First-principles data

6-atom tin cluster on oxygen-covered W(110) (1/2 monolayer, three-fold hollows, 2×1), lowest-energy geometry found, no chemical reaction with the support by RPBE (remark: the same calculation in r2SCAN+rVV10 missed its lab check; a larger cell may hold a lower, longer shape; the flat form isn't level) → energy cost of dividing into two surface-bound clusters with 4 and 2 atoms -0.05 eV
6-atom indium cluster adsorbed on the α-cristobalite SiO2(101) surface bearing 2.4 trimethylsiloxy and 2.4 OH groups per nm², lowest-energy geometry found, no chemical reaction with the support by rev-vdW-DF2 (remark: the same calculation in r2SCAN+rVV10 missed its lab check; may include a change of the surface itself; includes a change of depth between the clusters) → energy cost of dividing into two surface-bound clusters with 4 and 2 atoms 2.42 eV